{"compound": "Fe1 V1", "space_group": "P4/mmm", "method": "LDA", "ΔHf [eV atom⁻¹]": -0.22}
{"compound": "C5H4F2OS2", "space_group": "C2/c", "method": "rVV10", "ΔHf [eV atom⁻¹]": -0.48}
{"compound": "Pd1 Si2 Zr2", "space_group": "Immm", "system": "at a pressure of 1.5 GPa", "method": "LDA", "calculated band gap Eg [eV]": 0.00}
{"compound": "O7 Pb1 Pr2 Sc2", "space_group": "I4/mmm", "system": "at a pressure of 6 GPa", "method": "PET-OMat-S (machine-learned potential)", "atomic volume [A^3/atom]": 13.8}
{"compound": "AlLiF6", "space_group": "Fm-3m", "method": "r2SCAN", "remark": "doubtful: a missing or small moment may come from starting with too little spin, or none", "electronic density of states near the Fermi level (within about 0.2 eV) [states/eV per atom]": 1.247}
{"compound": "Bi1 Nb4 Pb4 Sb3", "space_group": "I4mm", "method": "PET-OMat-S (machine-learned potential)", "K0 [GPa]": 89}
{"compound": "Ag2 Cu1 S2 Se2 Si1", "space_group": "C2", "method": "r2SCAN", "electronic density of states near the Fermi level (within about 0.2 eV) [states/eV per atom]": 0.675}
{"compound": "Ni1 O6 Sr2 Te1", "space_group": "Immm", "system": "spin-parallel state", "method": "BEEF-vdW", "net magnetic moment μ [μ_B/atom]": 0.20}
{"compound": "Al1 Ir5 Nb2", "space_group": "Pmmm", "method": "r2SCAN", "atomic volume [A^3/atom]": 15.0}
{"compound": "Co3 Ni1", "space_group": "R-3m", "system": "-3% biaxial strain parallel to (0001)", "method": "AM05", "electronic density of states near the Fermi level (within about 0.2 eV) [states/eV per atom]": 1.040, "Fermi velocity averaged over the Fermi surface [10⁵ m/s]": 3.243, "spin polarization near the Fermi level [%]": -63.13, "maximum local spin moment [Bohr magnetons]": 1.532, "total energy per atom referenced to zero strain [meV/atom]": 34.43, "average in-plane stress (tensile positive) [GPa]": -19.41}
{"compound": "Cu2MnSiS3Se", "space_group": "Cm", "method": "HSE06", "atomic volume [A^3/atom]": 19.5}
{"compound": "Al5 Ti6 V1", "space_group": "P2/m", "method": "r2SCAN-L", "remark": "doubtful: it includes the strain energy of another functional's geometry", "ΔHf [eV atom⁻¹]": -0.36}